First-principles data

Compound & Symmetry & Functional & V/N [Å3/atom] \\
\hline
SrMoTeO6 & P312 & MS-PBEl & 15.3 \\
PbIn$_3$Ru$_2$ & Pmma & MACE-MPA-0 (machine-learned potential) & 22.4 \\